Calculated properties

Compound	Case	Functional	Remark	Thermochemical threshold at 0 K [eV]
gas-phase dissociative electron attachment e⁻ + Ru(allyl)Br → RuBr + allyl⁻	-	r2SCAN-D4//ωB97X-D3(BJ)	not checked against measurements	2.85
gas-phase dissociative electron attachment e⁻ + AsH2Me → AsHMe + H⁻	-	PBE0-D3(BJ)//ωB97X-D3(BJ)	not checked against measurements	2.40
the gas-phase dissociative ionization e⁻ + Ru(CO)4(NCMe) → Ru(CO)3(NCMe)⁺ + CO + 2 e⁻	NCMe: acetonitrile	PBE0-D3(BJ)//ωB97X-D3(BJ)	not checked against measurements	7.76
the gas-phase dissociative electron attachment e⁻ + InMe(OH)2 → InMe(OH)⁻ + OH	-	B2GP-PLYP-D3(BJ)//ωB97X-D3(BJ)	not checked against measurements	2.07
gas-phase reaction e + CClBr3 → CBr3 + Cl⁺ + 2e	-	B2GP-PLYP-D3(BJ)//ωB97X-D3(BJ)	this method's mean absolute error is over its lab check's limit	15.73
gas-phase reaction e + SiF(NH2)2 → Si(NH2)2 + F⁺ + 2e	-	CCSD(T)//ωB97X-D3(BJ)	not checked against measurements	21.86
the gas-phase dissociative ionization e⁻ + HfF3Cl → HfF3 + Cl⁺ + 2 e⁻	-	PBE0-D3(BJ)//ωB97X-D3(BJ)	not checked against measurements	18.21
gas-phase dissociative ionization e⁻ + GaMe(OtBu) → Ga(OtBu) + CH3⁺ + 2 e⁻	-	r2SCAN-D4//ωB97X-D3(BJ)	not checked against measurements	11.07